SrBi<sub>2</sub>S<sub>4</sub> in Cmcm by HSE => unit cell dimension a 4.025 Å, cell length b 13.32 Å, cell parameter along the c axis 13.67 Å